Simulation summary

Formula; Case; Functional; Remark; Mean ICOHP of the intact O–Hf back bonds before modification, for surface O bonded to 1 H of the added atoms [eV]; ⟨ICOHP⟩ of intact O–Hf backbonds, after modification, surface O with 1 added H [eV]
initially bare amorphous HfO2, after adsorbing 10.0 HF per nm²; 1.20 nm² cell; r²SCAN+rVV10; "a rebuilt layer, which a real surface needn't reach; from a provisional projection; one patch of a glass that a learned potential made"; -5.58; -4.05